Calculated properties

We ran N12 on orthorhombic Ni2Pt3Co3 in Fmmm (remark: doubtful: the cell and its end members may not have kept one structure) and found that its energy of mixing from Co3Ni and Pt3Ni in the Pm-3m structure is -28.59 meV/atom.